First-principles data

monoclinic ZrO₂, Pt at the Zr position (Pt_Zr), charge +2, spin 1, about C1 symmetry, nucleus: Zr with 7 O at 2.05 to 2.28 Å, 3.72 Å from the atom with the most spin by r2SCAN on HSE06 geometries (remark: hardly checked against measurements for such a metal; a lower, rearranged state exists; the isotropic part is numerically unsure by about 3 MHz; the isotropic part lacks core polarization; in a test radical the isotropic part was over 25% off the all-electron value) => isotropic hyperfine parameter a for zirconium-91 -6.11 MHz